Computed values

HSE06 gives MgHg₂Te₃(010) surface in #44 (d_slab = 13.8 Å) an average nearest-neighbor distance of 2.787 Å, a z_max − z_min of the slab's atomic positions of 11.88 Å and a minimum nearest-neighbour distance of 2.769 Å.

HSE06+D3 gives a freestanding sheet of Mo₂Se₃Te in #10 (1L) an average nearest-neighbor distance of 2.538 Å, a separation of the outermost nuclei along the surface normal of 3.519 Å, a cell length a of 3.320 Å and a length of lattice vector b of 5.739 Å.

r2SCAN gives PtAu₃(100) surface in #139 (d_slab = 8.2 Å) an average nearest-neighbor distance of 2.800 Å, a z_max − z_min of the slab's atomic positions of 6.386 Å and a minimum nearest-neighbour distance of 2.753 Å.

PBEsol gives V₄SiSe₈(001) surface in #216 (d_slab = 14.9 Å) an average nearest-neighbor distance of 2.363 Å, a z_max − z_min of the slab's atomic positions of 12.77 Å and a minimum nearest-neighbour distance of 2.330 Å.

r2SCAN predicts that CaHf₂Ir₂(100) surface in #139 (d_slab = 8.8 Å) has an average nearest-neighbor distance of 2.671 Å and a z_max − z_min of the slab's atomic positions of 6.648 Å.

r2SCAN predicts that Mn₂Au₃Al(110) surface in #99 (d_slab = 7.1 Å) has an average nearest-neighbor distance of 2.688 Å.

rev-vdW-DF2 predicts that a freestanding sheet of Ge₂SSe in #26 (3L) has an average nearest-neighbor distance of 2.485 Å, a separation of the outermost nuclei along the surface normal of 13.40 Å and an average layer spacing d_avg of 5.387 Å.

r2SCAN gives K₂PdTe₂(100) surface in #71 (d_slab = 6.0 Å) an average nearest-neighbor distance of 2.918 Å, a z_max − z_min of the slab's atomic positions of 4.205 Å and a minimum nearest-neighbour distance of 2.556 Å.

HSE06 gives Zn₃SSeTe(100) surface in #44 (d_slab = 4.0 Å) an average nearest-neighbor distance of 2.354 Å, a z_max − z_min of the slab's atomic positions of 4.082 Å and a minimum nearest-neighbour distance of 2.249 Å.

r2SCAN gives the (111) surface of Sc6In2N in Fm-3m (10.3 Å film) an average nearest-neighbor distance of 2.415 Å, a z_max − z_min of the slab's atomic positions of 7.861 Å and a minimum nearest-neighbour distance of 2.176 Å.

PBEsol gives the (100) surface of UAsTe in P4/nmm (6.1 Å film) an average nearest-neighbor distance of 2.929 Å, a z_max − z_min of the slab's atomic positions of 4.210 Å and a minimum nearest-neighbour distance of 2.794 Å.

r2SCAN predicts that Y₄ZnC₂Bi(11-20) surface in #187 (d_slab = 7.2 Å) has an average nearest-neighbor distance of 2.413 Å, a z_max − z_min of the slab's atomic positions of 6.442 Å and a minimum nearest-neighbour distance of 2.251 Å.

r2SCAN gives NiAuAgIn₂(11-20) surface in #156 (d_slab = 6.6 Å) an average nearest-neighbor distance of 2.674 Å, a z_max − z_min of the slab's atomic positions of 5.128 Å and a minimum nearest-neighbour distance of 2.590 Å.

r2SCAN gives the (010) surface of Pb6Se5Te in C2/m (19.6 Å film) an average nearest-neighbor distance of 2.968 Å, a z_max − z_min of the slab's atomic positions of 17.58 Å and a minimum nearest-neighbour distance of 2.873 Å.

PBEsol predicts that Ag₄Al₃(110) surface in #12 (d_slab = 8.3 Å) has an average nearest-neighbor distance of 2.667 Å, a z_max − z_min of the slab's atomic positions of 7.489 Å and a minimum nearest-neighbour distance of 2.619 Å.

r2SCAN gives Ti₂AgCu₃(11-20) surface in #156 (d_slab = 4.0 Å) an average nearest-neighbor distance of 2.538 Å, a z_max − z_min of the slab's atomic positions of 2.902 Å and a minimum nearest-neighbour distance of 2.312 Å.

r2SCAN predicts that the (110) surface of Zr5RuCo4 in P4/mmm (9.0 Å film) has an average nearest-neighbor distance of 2.664 Å, a z_max − z_min of the slab's atomic positions of 6.987 Å and a minimum nearest-neighbour distance of 2.562 Å.

r2SCAN gives potassium hexafluorophosphate(11-20) surface in #148 (d_slab = 3.7 Å) an average nearest-neighbor distance of 1.756 Å, a z_max − z_min of the slab's atomic positions of 2.276 Å and a minimum nearest-neighbour distance of 1.610 Å.

r2SCAN gives the (100) surface of CaNiAgGe in P4/nmm (7.9 Å film) an average nearest-neighbor distance of 2.560 Å, a z_max − z_min of the slab's atomic positions of 5.937 Å and a minimum nearest-neighbour distance of 2.291 Å.

r2SCAN predicts that Sc₄Pd₂AuGa(10-10) surface in #166 (d_slab = 6.7 Å) has an average nearest-neighbor distance of 2.724 Å, a z_max − z_min of the slab's atomic positions of 5.437 Å and a minimum nearest-neighbour distance of 2.547 Å.

r2SCAN predicts that the (100) surface of Hf2ZrNbN4 in I-4m2 (4.5 Å film) has an average nearest-neighbor distance of 2.184 Å, a z_max − z_min of the slab's atomic positions of 2.742 Å and a minimum nearest-neighbour distance of 2.128 Å.

r2SCAN predicts that Nb₂VC₂(001) surface in #12 (d_slab = 5.5 Å) has an average nearest-neighbor distance of 1.978 Å, a z_max − z_min of the slab's atomic positions of 4.140 Å and a minimum nearest-neighbour distance of 1.861 Å.

PBEsol predicts that MgAg₂GeO₄(100) surface in #82 (d_slab = 7.5 Å) has an average nearest-neighbor distance of 1.913 Å, a z_max − z_min of the slab's atomic positions of 6.886 Å and a minimum nearest-neighbour distance of 1.723 Å.

r2SCAN gives CsCl-type RhGa(110) surface (d_slab = 10.6 Å) an average nearest-neighbor distance of 2.549 Å, a z_max − z_min of the slab's atomic positions of 8.803 Å and a minimum nearest-neighbour distance of 2.498 Å.

PBEsol gives a (010)-cut slab of MgIn₃Sn₂ (slab thickness of about 14 Å, indexed in the ordered cell, Sn atoms nearest the surface replaced with Ga) an average nearest-neighbor distance of 3.096 Å, a separation of the outermost nuclei along the surface normal of 11.69 Å and a separation between a replacement atom and the closest atom in the rest of the thin film of 2.949 Å.

PBEsol predicts that a (110)-cut slab of VIrCuGa (~10 Å thick, outermost Cu replaced by Au) has an average nearest-neighbor distance of 2.491 Å, a separation of the outermost nuclei along the surface normal of 9.712 Å and a separation between a replacement atom and the closest atom in the rest of the thin film of 2.647 Å.

r2SCAN gives Co₃Pd(111) surface in #221 (d_slab = 4.1 Å) an average nearest-neighbor distance of 2.430 Å, a z_max − z_min of the slab's atomic positions of 2.547 Å and a minimum nearest-neighbour distance of 2.375 Å.

PBEsol predicts that a (0001)-cut slab of Ag₃Cu (~9 Å thick, outermost Ag replaced by Mg) has an average nearest-neighbor distance of 2.742 Å, a separation of the outermost nuclei along the surface normal of 7.081 Å and a separation between a replacement atom and the closest atom in the rest of the thin film of 2.803 Å.

r2SCAN gives Pd₂AuZn₆(10-10) surface in #189 (d_slab = 19.1 Å) an average nearest-neighbor distance of 2.609 Å, a z_max − z_min of the slab's atomic positions of 17.67 Å and a minimum nearest-neighbour distance of 2.531 Å.

PBEsol gives Hf₆Fe₅Co(001) surface in #71 (d_slab = 19.8 Å) an average nearest-neighbor distance of 2.636 Å, a z_max − z_min of the slab's atomic positions of 17.63 Å and a minimum nearest-neighbour distance of 2.505 Å.

r2SCAN gives Ni₂AuSn₄(11-20) surface in #166 (d_slab = 8.4 Å) an average nearest-neighbor distance of 2.582 Å, a z_max − z_min of the slab's atomic positions of 6.735 Å and a minimum nearest-neighbour distance of 2.500 Å.

r2SCAN gives SrCuGe(11-20) surface in #187 (d_slab = 10.4 Å) an average nearest-neighbor distance of 2.636 Å, a z_max − z_min of the slab's atomic positions of 8.350 Å and a minimum nearest-neighbour distance of 2.313 Å.